DFT results

HSE06-D3(BJ) on r2SCAN+rVV10 geometries run on bilayer of H-MoSTe (Te-Mo-S from the bottom) on H-MoSTe (S-Mo-Te from the bottom) in AbA CbC stacking, stacking sequence read from the bottom up, capital letters denote anions (remark: not checked against measurements; sensitive to the layer spacing, which this method didn't relax) finished: total energy relative to the AbA BaB configuration = 85.19 meV per unit cell
DFT-LDA run on bilayer of H-WSeTe (Te-W-Se from the bottom) on H-WSeTe (Se-W-Te from the bottom) in AbA CbC stacking, stacking sequence read from the bottom up, capital letters denote anions (remark: not checked against measurements) finished: total energy relative to the AbA BaB configuration = 68.07 meV per unit cell, vertical distance between the nearest atomic planes of adjacent layers = 3.753 Å, interlayer C-mode frequency (rigid-layer approximation) = 4.0 cm^-1, interlayer breathing mode of rigid layers = 18.7 cm^-1